amorphous InGaZnO4 (cooled at 270 K/ps), O atom (bonded to 2 In and 1 Ga at 1.92 to 2.13 Å), defect-free, quenched sample 7 / LAK on r2SCAN geometries (remark: such values missed their lab check; a learned potential made the glass) / NQCC C_Q for ¹⁷O: 5.36 MHz